| Crystal | Space group | experimental value | Theory | Result |
|---|---|---|---|---|
| ordered K$_{1.5}$Na$_{0.5}$P$_3$ | F222 | - | r2SCAN+rVV10 | shear modulus 11 GPa; Young's modulus 29 GPa |
| KSbF$_6$ | Fm$\bar{3}$m | KSbF6 (cubic, Ia-3): density = 3.457 g/cm³ | PBE | density 2.34 g/cm³; energy above competing phases -236 meV/atom; cohesive energy 3.86 eV/atom |
| CeYb$_3$LuO$_5$ | R3m | - | r2SCAN+U | net magnetic moment 0.01 μB/atom |
| CsGa$_{19}$Ge$_{17}$Te$_{18}$ | R3m | - | r2SCAN+rVV10 | net magnetic moment 0.00 μB/atom |
| ordered SnSe$_{0.5}$S$_{0.5}$ | Pmn2$_1$ | - | r2SCAN+rVV10 | net magnetic moment 0.00 μB/atom |
| CrNiPt | Imm2 | - | r²SCAN | largest atomic moment 2.72 μB; magnetisation 0.00 T; size of the spin polarisation at Fermi level 0.0 %; lead of parallel spins over the best other order -302 meV per magnetic atom |
| NaLaSe$_4$ | P4/nbm | - | G0W0 with spin-orbit coupling | theoretical band gap 1.78 eV |
| IrSCl$_3$ | C2 | - | DD-r2SCANH with spin-orbit coupling | theoretical band gap 3.85 eV |